Calculations on Ag₅Zr₂B₂ (P3̄m1, No. 164) (element: Ag) with r²SCAN, harmonic yield an RMS displacement of Ag along one axis at 298 K (r2SCAN) of 0.124 Å. With r²SCAN, we obtain for Li2Ga3AlAs2Te4 (Cm) a theoretical minimum direct band gap of 1.00 eV. With r²SCAN+rVV10, we obtain for PHF₄ (Pnma, No. 62) a crystal density of 2.54 g/cm³, a signed distance to the hull of all other phases (positive above) of 21 meV/atom and a cohesive energy E_c of 3.86 eV/atom. Calculations on VO (Pbcm, No. 57) with r²SCAN yield a maximum magnetic moment on an individual atom of 1.97 μB, a J_s of 0.00 T and a min(E_non-FM) − E_FM of -501 meV per magnetic atom. Calculations on PtBeS₂ (P4₂/mmc, No. 131) with r²SCAN yield an average volume per atom of 17 Å^3/atom. Calculations on AlZnRb₂As₂Br (Cmme, No. 67) with Boltzmann equation in r²SCAN yield a coherence fraction κ_C/(κ_P + κ_C) at 300 K from r2SCAN BTE calculations of 11.72 %, a max-to-min anisotropy ratio of the phonon thermal conductivity at 300 K from r²SCAN BTE calculations of 3.15, a lowest principal lattice thermal conductivity at 300 K from the phonon Boltzmann equation with r2SCAN force constants of 0.50 W m-1 K-1, an average frequency-normalised phonon broadening at 300 K at the r2SCAN level of 2.8 % and an orientation-averaged phonon thermal conductivity at 300 K from r²SCAN Boltzmann transport calculations of 1.15 W m-1 K-1. Calculations on VTaO₄ (I4₁md, No. 109) (temperature: 300, grain: 50) with Boltzmann equation in PET-OMat, on a structure that the potential relaxed and DFT didn't yield an orientationally averaged κ_ph at T = 300 K from the BTE with MLIP force constants of 8.75 W m-1 K-1, a κ_L along the highest-κ_L direction (BTE, MLIP, 300 K) of 9.85 W m-1 K-1, a LTC in the most thermally resistive direction at 300 K from the phonon Boltzmann equation with MLIP force constants of 8.20 W m-1 K-1, a κ_ph anisotropy ratio (max/min, 300 K, MLFF + BTE) of 1.20, a direction-averaged LTC in the isotopically pure limit at 300 K (MLP-based phonon BTE) of 8.75 W m-1 K-1 and a MLIP-BTE average phonon linewidth normalized by frequency at 300 K of 1.92 %. Calculations on Sc₆As₅Se (C2/m, No. 12) with r²SCAN yield a bulk modulus B_0 of 92 GPa.